Simulation summary

Crystal & Case & Theory & Remark & Result \\
\hline
bare (001) surface of monoclinic HfO$_2$ & B atom (bonded to 4 H and B; 1.8 Å above the adsorbate-free surface's top heavy atom) of intact adsorbed B2H6, coverage 0.95 × 10¹⁴ cm⁻² & r2SCAN on r2SCAN+rVV10 geometries & the surface is metastable, as it has a lower form; at best metastable, as a reacted form is lower; a bond of the surface opens & Bader charge of B (ground state) 1.80 e; Bader charge of B (with the core hole, counting its charge) -0.24 e; adsorbate's gain of Bader electrons with the core hole (which overstates the charge transfer) 0.26 \\
V_O near the a-La$_2$O$_3$/a-SiO$_2$ interface & layer: amorphous La$_2$O$_3$, distance from interface 2: 5.8 Å, bonded atoms: 3 La & HSE06 & one site in one model & net spin moment (charge state +1) 1 μB; shortest distance across the vacancy, La-La (charge state +1) 3.63 Å; largest Hirshfeld spin of one atom, on La (charge state +1) 0.24 μB \\